* ScIn₃Si₄O₁₄ (C2, no. 5): DFT-r2SCAN (remark: doubtful: it includes the strain energy of another functional's geometry) enthalpy of mixing ΔH_mix from the C2/m end members In₂Si₂O₇ and Sc₂Si₂O₇ 1.957 meV per atom
* ScInSi₂O₇ (C2, no. 5): SevenNet-l3i5 (machine-learned potential) enthalpy of mixing ΔH_mix from the C2/m end members In₂Si₂O₇ and Sc₂Si₂O₇ 4.510 meV per atom